## ZrV3N4 (I4/mmm, No. 139)
SG4 results
remark: doubtful: it includes the strain energy of another functional's geometry
formation energy: -1.2 eV/atom

## Al3NAs2 (I-4m2, No. 119), at a pressure of 4 GPa
PBEsol results
calculated direct band gap: 0.378 eV

## MgScTi (P3m1), on the lattice of MgScZr
PBEsol results
basal-plane ρλ: 17.49 10⁻¹⁶ Ω m²
ρλ figure of merit for c-axis transport: 35.56 10⁻¹⁶ Ω m²

## GeSn2Te3 (C2/m, No. 12)
PBEsol results
highest zone-center phonon frequency of the computed cell: 147.0 1/cm